Calculated properties

According to RPBE on rev-vdW-DF2 geometries, one tungsten atom on an unsupported, defect-free monolayer of 1H-TaS2 (remark: the same calculation in r2SCAN+rVV10 missed its lab check) has an adsorption energy at the most stable site, relative to the isolated atom (positive = bound) of 5.68 eV and a penetration transition-state energy vs. free atom of -3.25 eV.

At the HSE06+rVV10 on r2SCAN+rVV10 geometries level, one Li atom on a free-standing 1H-WSe2 sheet missing one complete WSe_6 trigonal prism (remark: the same calculation in r2SCAN+rVV10 missed its lab check; the empty opening is metastable) shows an adsorption energy at the most stable site, relative to the isolated atom (positive = bound) of 3.34 eV, a penetration transition-state energy vs. free atom of -3.25 eV, an energy of the lowest-energy site referenced to the adatom on the pristine sheet of -2.16 eV and a ΔE_TS for passing through the sheet (ref. adatom on pristine sheet) of -2.07 eV.